InGaZnO4 in a low-density amorphous state at 5.53 g/cm³, O atom (of a hydroxyl; neighbours Zn at 1.99 Å (which has 4 O), Ga at 2.07 Å (5 O), In at 2.22 Å (3 O); H at 0.970 Å; 0.97 Å from the defect) at interstitial H (charge -1; as a hydroxyl; nearest metals Zn at 2.5 Å, Ga at 2.6 Å, In at 2.7 Å, Zn at 2.8 Å and Ga at 3.0 Å) by HSE06 on r2SCAN geometries (remark: such values missed their lab check; a learned potential made the glass; the structure isn't a minimum in HSE06; metals trap two of the electrons, and in HSE06 such forms are almost never as stable as charge +1; includes a lasting rearrangement of the glass) => oxygen-17 quadrupolar coupling C_Q -6.44 MHz, electric-field-gradient (EFG) asymmetry η 0.27